PBE0-D3(BJ)//ωB97X-D3(BJ) gives the gas-phase ion-pair formation e⁻ + InHF2 → InHF⁺ + F⁻ + e⁻ (remark: not checked against measurements) a thermochemical threshold at 0 K of 9.10 eV.
ωB97M-V//ωB97X-D3(BJ) predicts that the gas-phase dissociative electron attachment e⁻ + TaF5(NCMe) → TaF5⁻ + MeCN (NCMe: acetonitrile) (remark: not checked against measurements) has a thermochemical threshold at 0 K of -0.21 eV.
B2GP-PLYP-D3(BJ)//ωB97X-D3(BJ) gives the gas-phase dissociative electron attachment e⁻ + SiCl3(OPh) → SiCl3⁻ + OPh (remark: not checked against measurements; spin-contaminated) a thermochemical threshold at 0 K of 1.53 eV.
PBE0-D3(BJ)//ωB97X-D3(BJ) predicts that the Co(CO)2⁻ + I dissociation channel of electron attachment to an isolated CoI(CO)2 molecule (remark: not checked against measurements; a ground state's spin is unsure) has a thermochemical threshold at 0 K of 1.94 eV.
ωB97M-V//ωB97X-D3(BJ) predicts that the gas-phase dissociative electron attachment e⁻ + Ti(OtBu) → Ti + OtBu⁻ (remark: not checked against measurements; a ground state's spin is unsure) has a thermochemical threshold at 0 K of 2.21 eV.
PBE0-D3(BJ)//ωB97X-D3(BJ) gives the gas-phase dissociative electron attachment e⁻ + BCl2(dmae) → BCl2 + dmae⁻ (dmae: 2-dimethylaminoethoxo) (remark: not checked against measurements) a thermochemical threshold at 0 K of 4.49 eV.
B2GP-PLYP-D3(BJ)//ωB97X-D3(BJ) predicts that the gas-phase dissociative ionization e⁻ + Ru(PhEt)(chd) → Ru(PhEt) + chd⁺ + 2 e⁻ (PhEt: ethylbenzene, chd: 1,3-cyclohexadiene) (remark: not checked against measurements; the double hybrid and the other functionals disagree) has a thermochemical threshold at 0 K of 12.11 eV.
B2GP-PLYP-D3(BJ)//ωB97X-D3(BJ) predicts that the loss of F⁻ from RuF2(CO) on gas-phase electron attachment to leave neutral RuF(CO) (remark: not checked against measurements) has a thermochemical threshold at 0 K of 0.78 eV.